According to PBEsol, Ta at the Hf position (13-fold site) in Hf₃Pd₄Ge₂Si₂ (C2/m) (1 in every 9 substituted) has a D(E) averaged from about 0.4 eV below to about 0.4 eV above EF of 0.375 states/eV per atom.